formula  space group  functional  result
intermetallic LuAg₄  #87  DFT-r2SCAN  Bader partial charge averaged over Lu sites 1.66 e; Bader partial charge averaged over Ag sites -0.41 e
SrFeCmO₄  #107  r2SCAN+U shifted to the HSE06 gap  direct-transition absorption onset at α = 1 × 10⁴ cm⁻¹ 3.79 eV; theoretical onset energy in excess of the band gap Eg 0.15 eV; direct-transition absorption onset at α = 10 × 10⁴ cm⁻¹ 4.19 eV; optical absorption coefficient for vertical transitions at a wavelength of 589 nm 0.00 per μm; limiting efficiency of a 0.5-micrometre-thick solar cell based on the direct absorption spectrum 0.4 %
intermetallic ScFeAl  #74  DFT-r2SCAN  Bader partial charge averaged over Sc sites 1.44 e; Bader partial charge averaged over Fe sites -1.40 e; Bader partial charge averaged over Al sites -0.04 e
intermetallic Pd₅Au₄Zn  #123  DFT-r2SCAN  average interband ε₂ between 800 and 2500 nm 27
nickel zinc silicide Ni₈ZnSi₂  #12  DFT-r2SCAN  g(EF) 0.60 per eV per atom
Ca2As  I4/mmm  r2SCAN+rVV10  shear modulus 35.4 GPa; Young's modulus E 83.0 GPa; Poisson ratio 0.17; theoretical density 3.19 g/cm3; bulk modulus −V(∂P/∂V) 40.9 GPa; universal elastic anisotropy index 0.15
rubidium zinc bromide Rb₃ZnBr₆  #36  r2SCAN+rVV10  Bader partial charge averaged over Rb sites 0.86 e; Bader partial charge averaged over Zn sites 1.01 e; Bader partial charge averaged over Br sites -0.60 e
silver indium fluoride Ag₅In₂F₁₂  #12  DFT-HSE06  theoretical minimum direct energy gap 1.70 eV
BaMg9Pd3  C2/m  DFT-r2SCAN  elastic constant C44 30.8 GPa; elastic constant C55 10.2 GPa; elastic constant C66 14.9 GPa; elastic constant C15 -2.2 GPa; elastic constant C25 -6.1 GPa; elastic constant C35 0.2 GPa
intermetallic La₂FeRu₂  #71  DFT-r2SCAN  Bader partial charge averaged over La sites 1.22 e; Bader partial charge averaged over Fe sites 0.02 e; Bader partial charge averaged over Ru sites -1.23 e
intermetallic LaNi₂Ir₃  #191  DFT-r2SCAN  NN Ni–Ir separation 2.53 Å; NN La–Ni separation 3.05 Å
rubidium potassium indium bromide Rb₃K₂InBr₆  #12  r2SCAN+rVV10  elastic constant C11 39.6 GPa; elastic constant C12 5.3 GPa; elastic constant C13 6.8 GPa; elastic constant C22 27.1 GPa; elastic constant C23 19.3 GPa; elastic constant C33 26.2 GPa
intermetallic SrAgSn  #44  DFT-r2SCAN  V/N 27.2 Å3/atom
lithium gadolinium iron oxide LiGd₂FeO₆  #148  r2SCAN+U shifted to the HSE06 gap  direct-transition absorption onset at α = 1 × 10⁴ cm⁻¹ 2.84 eV; theoretical onset energy in excess of the band gap Eg 0.18 eV; direct-transition absorption onset at α = 10 × 10⁴ cm⁻¹ 2.97 eV; optical absorption coefficient for vertical transitions at a wavelength of 589 nm 0.00 per μm; limiting efficiency of a 0.5-micrometre-thick solar cell based on the direct absorption spectrum 6.1 %
orthorhombic AlGdO₃  -  DFT-r2SCAN  elastic constant C11 305 GPa; elastic constant C12 125 GPa; elastic constant C13 122 GPa; elastic constant C22 346 GPa; elastic constant C23 152 GPa; elastic constant C33 396 GPa
intermetallic LaMg₂Bi₃  #26  r2SCAN+rVV10  volume-normalised absorption cross-section of a small spherical particle in water over 400–700 nm 12 μm²/μm³; volume-normalised absorption cross-section of a small spherical particle in water over 700–1350 nm 4.2 μm²/μm³